Computed values

Q: What does r2SCAN+rVV10 give for ZrSnTe4 in Cmc21?
A: The exfoliation energy is 21.3 meV/Å² and the exfoliation energy without the dispersion term is 5.58 meV/Å².

Q: What does r2SCAN+rVV10 give for CrHfTe4 in P2/m?
A: The exfoliation energy is 20.6 meV/Å² and the exfoliation energy without the dispersion term is 4.87 meV/Å².

Task: estimate the r2SCAN+rVV10 result for smirnite (Bi2O2(TeO3)).
Answer: exfoliation energy 39.23 meV/Å²